Simulation summary

When the (11-20) face of GeSi3Sn2 (P3m1) (H-capped slab of thickness 8.4 Å) is calculated with revPBE (remark: doubtful: it includes the strain energy of another functional's geometry), the E_surf with the bulk solid and H2 molecules as reference states is 0.155 J m⁻².

We ran PBEsol on the (11-20) face of NaSbSeTe (R3m) (film thickness 8.4 Å) and found that its EA is 3.52 eV.